First-principles data

a regular Si-O bond near the interface of amorphous SiO2 on amorphous InGaZnO4 (model 2), 0.8 Å into the amorphous SiO2 from interface 2, total charge 0, reaction: Si-O + H2O → Si-OH + H-O by RPBE (remark: one path at one site in one model; an end point may not be fully relaxed; not checked against measurements) -> energy of the initial state relative to the neutral site alone and H2O in the gas 0.66 eV
normal near-interface C-C bond in model 4 of the polar-face SiO2/4H-SiC stack, 1.1 Å into the 4H-SiC from interface 1, the Si face, (0001), of 4H-SiC against SiO2, total charge 0, reaction: C-C + H2O → C-OH + H-C by hybrid DFT (HSE06) (remark: one path at one site in one model; not checked against measurements) -> energy of the initial state relative to the neutral site alone and H2O in the gas 0.29 eV, energy of the transition state relative to the neutral site alone and H2O in the gas 3.79 eV, energy of the final state relative to the neutral site alone and H2O in the gas 1.86 eV
regular Al-O bond near the interface of Al2O3 on GaN(0001), 1.6 Å into the amorphous Al2O3 from interface 1, the Ga face, (0001), of GaN against Al2O3, total charge 0, reaction: Al-O + H2O → Al-OH + H-O by r²SCAN+rVV10 (remark: one path at one site in one model; the bonds that change differ from those named; not checked against measurements) -> energy of the initial state relative to the neutral site alone and H2O in the gas -0.16 eV, energy of the final state relative to the neutral site alone and H2O in the gas 0.36 eV
O vacancy near the interface of orthorhombic Hf0.5Zr0.5O2(100) on amorphous SiO2, 5.0 Å into the amorphous SiO2 from interface 1, total charge 0, reaction: Si-Si + H2O → Si-OH + H-Si by RPBE (remark: one path at one site in one model; may include a change elsewhere in the stack; the start differs between HSE06 and r2SCAN; not checked against measurements) -> energy of the initial state relative to the neutral site alone and H2O in the gas 0.07 eV
a regular Si-Si bond near the interface of nitrided SiO2 on Si(001), 1.2 Å into the Si from interface 1, total charge 0, reaction: Si-Si + H2O → Si-OH + H-Si by hybrid DFT (HSE06) (remark: one path at one site in one model; not checked against measurements) -> energy of the initial state relative to the neutral site alone and H2O in the gas -0.16 eV, energy of the transition state relative to the neutral site alone and H2O in the gas 1.99 eV, energy of the final state relative to the neutral site alone and H2O in the gas 0.52 eV
O vacancy near the interface of SiO2 on Si0.75Ge0.25(001) strained to Si, 5.7 Å into the amorphous SiO2 from interface 1, total charge 0, reaction: Si-Si + H2O → Si-OH + H-Si by r²SCAN+rVV10 (remark: one path at one site in one model; not checked against measurements) -> energy of the initial state relative to the neutral site alone and H2O in the gas -0.56 eV, energy of the transition state relative to the neutral site alone and H2O in the gas 0.85 eV, energy of the final state relative to the neutral site alone and H2O in the gas -2.26 eV
a regular Al-O bond near the interface of amorphous Al2O3 on amorphous SiO2, 0.6 Å into the amorphous Al2O3 from interface 1, total charge 0, reaction: Al-O + H2O → Al-OH + H-O by hybrid DFT (HSE06) (remark: one path at one site in one model; the bonds that change differ from those named; an end point may not be fully relaxed; not checked against measurements) -> energy of the initial state relative to the neutral site alone and H2O in the gas -0.97 eV
a regular In-O bond near the interface of amorphous HfO2 on amorphous InGaZn4O7, 0.7 Å into the amorphous InGaZn4O7 from interface 2, total charge 0, reaction: among the atoms of In-O + H2O, a step that breaks Zn-O, O-Hf, Hf-O, Hf-O and O-H and forms In-O, Zn-O, Hf-O and O-H by r²SCAN+rVV10 (remark: one path at one site in one model; not checked against measurements) -> energy of the initial state relative to the neutral site alone and H2O in the gas -0.69 eV, energy of the final state relative to the neutral site alone and H2O in the gas -0.68 eV
regular silicon-oxygen bond near the interface of amorphous La2O3 on amorphous SiO2, 2.7 Å into the amorphous SiO2 from interface 1, total charge 0, reaction: Si-O + H2O → Si-OH + H-O by HISS (remark: one path at one site in one model; not checked against measurements) -> energy of the initial state relative to the neutral site alone and H2O in the gas 0.89 eV, energy of the final state relative to the neutral site alone and H2O in the gas -0.92 eV
regular indium-oxygen bond near the interface of amorphous Al2O3 on amorphous In3GaZn2O8, 3.3 Å into the amorphous In3GaZn2O8 from interface 2, total charge 0, reaction: In-O + H2O → In-OH + H-O by r²SCAN+rVV10 (remark: one path at one site in one model; an end point may not be fully relaxed; not checked against measurements) -> energy of the initial state relative to the neutral site alone and H2O in the gas -0.04 eV, energy of the transition state relative to the neutral site alone and H2O in the gas 0.32 eV, energy of the final state relative to the neutral site alone and H2O in the gas -0.38 eV
V_O near the m-HfO2(001)/a-SiO2 interface, 6.0 Å into the amorphous SiO2 from interface 1, total charge 0, reaction: Si-Si + H2O → Si-OH + H-Si by r²SCAN+rVV10 (remark: one path at one site in one model; may include a change elsewhere in the stack; not checked against measurements) -> energy of the initial state relative to the neutral site alone and H2O in the gas -0.43 eV, energy of the transition state relative to the neutral site alone and H2O in the gas 1.37 eV, energy of the final state relative to the neutral site alone and H2O in the gas -1.08 eV
regular Ge–Ge bond near the Ge(001)/GeO2 interface, 1.1 Å into the Ge from interface 1, total charge 0, reaction: Ge-Ge + H2O → Ge-OH + H-Ge by RPBE (remark: one path at one site in one model; an end point may not be fully relaxed; not checked against measurements) -> energy of the initial state relative to the neutral site alone and H2O in the gas 0.46 eV, energy of the transition state relative to the neutral site alone and H2O in the gas 2.84 eV, energy of the final state relative to the neutral site alone and H2O in the gas 2.13 eV
regular Al-O bond near the interface of Al2O3 on As-terminated In0.5Ga0.5As(001), 1.0 Å into the amorphous Al2O3 from interface 1, the upper As-terminated (001) face of In0.5Ga0.5As against Al2O3, total charge 0, reaction: Al-O + H2O → Al-OH + H-O by HISS (remark: one path at one site in one model; the bonds that change differ from those named; the reactants have a lower arrangement; not checked against measurements) -> energy of the initial state relative to the neutral site alone and H2O in the gas 0.47 eV
regular Al-O bond near the interface of Al2O3 on Ga-terminated GaAs(001), 1.2 Å into the amorphous Al2O3 from interface 1, the upper cation-terminated (001) face of GaAs against Al2O3, total charge 0, reaction: Al-O + H2O → Al-OH + H-O by RPBE (remark: one path at one site in one model; not checked against measurements) -> energy of the initial state relative to the neutral site alone and H2O in the gas 0.18 eV, energy of the transition state relative to the neutral site alone and H2O in the gas 1.16 eV, energy of the final state relative to the neutral site alone and H2O in the gas 1.07 eV
O vacancy near the interface of amorphous SiO2 on monolayer MoS2, 2.5 Å into the amorphous SiO2 from interface 1, total charge 0, reaction: Si-Si + H2O → Si-OH + H-Si by HISS (remark: one path at one site in one model; the reactants have a lower arrangement; not checked against measurements) -> energy of the initial state relative to the neutral site alone and H2O in the gas -0.28 eV
O vacancy near an interface of the HfO2/SiO2/Si(001) stack, 0.3 Å into the Si from interface 1, the upper (001) face of Si against SiO2, total charge 0, reaction: Si-Si + H2O → Si-OH + H-Si by hybrid DFT (HSE06) (remark: one path at one site in one model; not checked against measurements) -> energy of the initial state relative to the neutral site alone and H2O in the gas -1.45 eV, energy of the transition state relative to the neutral site alone and H2O in the gas 1.87 eV, energy of the final state relative to the neutral site alone and H2O in the gas 0.23 eV